Computed values

At the DFT-PBEsol level, zinc-blende BP in F-43m (+2.4% uniaxial strain along [001], other dimensions held) shows an average nearest-neighbor distance ⟨d_NN⟩ of 1.973 Å, a shortest P–neighbor distance in the first coordination shell of 1.973 Å and a maximum first-shell P–neighbour separation r_max of 1.973 Å.

At the rev-vdW-DF2 level, BN in P-6m2 (-3% biaxial strain in the (0001) plane, other dimensions held) shows an average nearest-neighbor distance ⟨d_NN⟩ of 1.407 Å, a shortest N–neighbor distance in the first coordination shell of 1.407 Å and a maximum first-shell N–neighbour separation r_max of 1.407 Å.

At the DFT-PBEsol level, TaNbMo in I4mm (on the lattice of TaWMo) shows an average nearest-neighbor distance ⟨d_NN⟩ of 2.725 Å and a mean Nb-site bond distance (CN = 14) of 2.943 Å.

According to DFT-PBEsol, HfTiCN in P4/mmm (on the lattice of HfZrCN) has an average nearest-neighbor distance ⟨d_NN⟩ of 2.289 Å and a mean Ti-site bond distance (CN = 6) of 2.292 Å.

According to DFT-PBEsol, AlAg in P3m1 (on the lattice of AlCu) has an average nearest-neighbor distance ⟨d_NN⟩ of 2.558 Å and a mean Ag-site bond distance (CN = 12) of 2.695 Å.

According to DFT-r2SCAN, CaC2-I in I4/mmm (+3% uniaxial strain along [110], other dimensions held) has an average nearest-neighbor distance ⟨d_NN⟩ of 1.695 Å, a shortest C–neighbor distance in the first coordination shell of 1.255 Å and a maximum first-shell C–neighbour separation r_max of 1.255 Å.

At the DFT-PBEsol level, wurtzite HgS (remark: doubtful) shows an average nearest-neighbor distance ⟨d_NN⟩ of 2.547 Å.

According to DFT-r2SCAN, HfSiC2 in P-4m2 (+1.5% biaxial strain in the (001) plane, other dimensions held) has an average nearest-neighbor distance ⟨d_NN⟩ of 2.018 Å, a shortest Si–neighbor distance in the first coordination shell of 1.973 Å and a maximum first-shell Si–neighbour separation r_max of 1.973 Å.